DFT results

At the an independent-particle absorption spectrum (r2SCAN, shifted to HSE06's gap) level, BaLa2NbN4F (space group I4/mcm) shows a calculated absorption onset relative to the band gap of 0.75 eV, an optical birefringence at 589 nm of 0.249 and a refractive index at 589 nm of 2.75.
According to r2SCAN+rVV10, SbOF2 (space group C2/c) has an E_f of -1.9 eV atom⁻¹.
According to r2SCAN+U, copper(I) perrhenate (space group P3121) has a magnetization M of 0.0 μB per atom.
At the r2SCAN+rVV10 level, the (0001) facet of GeSbTe3 (space group R-3) shows an ionization potential (IP) of 4.9 eV.
According to DFT (r2SCAN), MgCd4Ge2Te4Se3 (space group P3m1) has an incompressibility of 43 GPa.
According to DFT (r2SCAN), HfTi3N5 (space group Cm) has a V/N of 11 Å³/atom.
At the DFT (r2SCAN) level, SrLu3GaSiO9 (space group P21/c) shows an incompressibility of 134 GPa.
According to DFT (r2SCAN), InMoSe2 (space group P63/mmc) (spin-orbit: if heavy) has a r2SCAN logarithmically averaged phonon energy ħω_log, with the spin-orbit coupling correction if any of 7.3 meV, a r2SCAN London penetration depth λ_L in the clean limit, including any SOC correction of 58 nm, a coherence length ξ of the defect-free superconductor from r2SCAN, with any correction for spin-orbit interaction of 56 nm, a relative spread of the superconducting gap over the Fermi surface (r2SCAN, with any SOC correction) of 47 %, a λ⟨ω²⟩ (r2SCAN, with any SOC correction) of 141 meV² and a superconducting thermodynamic critical field B_c at T = 0 K of 75 mT.
At the DFT (r2SCAN) level, NbNiIr (space group Pnma) shows a V/N of 14 Å³/atom.
At the r2SCAN, for the best-conducting or the mean polarisation level, SrAlSi (space group P-6m2) shows a threshold energy for interband transitions to give ε″ = 1 (most conductive or averaged polarisation) of 0.80 eV.
According to hybrid DFT (HSE06), Rb2Tl2PbO6 (space group C2/m) has a calculated minimum vertical gap between the valence and conduction bands of 2.16 eV and a calculated band-gap energy (incl. SOC) of 2.15 eV.
At the Boltzmann equation in PET-MAD, on a structure that the potential relaxed and DFT didn't level, LiHg2GaSe4 (space group I-42m) (temperature: 300) shows a Tr(κ_L)/3 at 300 K (BTE, ML interatomic potential) of 0.73 W m⁻¹ K⁻¹, an isotopically pure mean κ_L at 300 K (MLIP, BTE) of 0.73 W m⁻¹ K⁻¹, a mean ratio of phonon linewidth to phonon frequency at 300 K from the Boltzmann equation with MLIP force constants of 6.55 %, a wave-like tunneling fraction of κ_L at 300 K from the Boltzmann transport equation with a machine learning potential of 12.61 %, a 4ph share of the total scattering rate of heat-carrying phonons at 300 K (phonon BTE with an ML potential) of 37.2 % and a Λ at κ_cum/κ_L = 0.5 (MLP-based phonon BTE, 300 K) of 19.5 nm.
According to Meep, on r2SCAN+U, PtWO4 (space group Cmmm) has an ER of the wire-grid polarizer (WGP) at 365 nm of 6.2 dB and a pass-axis transmittance of the wire grid at 365 nm of 64 %.
At the DFT (r2SCAN) level, Co4Mn19Se14 (space group P-4m2) shows an E_f of -0.7 eV atom⁻¹.
According to DFT (r2SCAN), ordered Ge0.5Si0.5S2 (space group I-4) has an E_f of -0.6 eV atom⁻¹.
At the hybrid DFT (HSE06) level, ordered MgSe0.5S0.5 (space group P-4m2) (temperature: 300) shows a κ_ph at 300 K along the most thermally conductive direction, from the BTE at the HSE06 level of 21.73 W m⁻¹ K⁻¹, a directionally averaged lattice thermal conductivity κ_L of the isotopically pure crystal at 300 K from the HSE06 phonon BTE of 21.65 W m⁻¹ K⁻¹, a relative contribution of four-phonon processes to the scattering of heat-carrying modes at 300 K, from the Boltzmann transport equation with HSE06 of 10.5 %, a Λ at κ_cum/κ_L = 0.5 (HSE06 phonon BTE, 300 K) of 106.4 nm, a phonon thermal conductivity along a at 300 K from the BTE with HSE06 force constants of 21.73 W m⁻¹ K⁻¹ and a phononic thermal conductivity κ_ph parallel to the crystallographic b axis at 300 K from the BTE at the HSE06 level of 21.73 W m⁻¹ K⁻¹.